At the DFT-PBE level, cubic Mg2Sn shows an isotropic aggregate VP of 4.645 km/s, an isotropic aggregate VS of 2.728 km/s and a θD from elastic constants of 302.0 K. Measurements on it find a Debye temperature of 240 K (300 K).
According to DFT-PBE, IrPdSi2 (P2_1/m, no. 11) has a DOS within ~0.2 eV of EF of 0.236 states/eV per atom.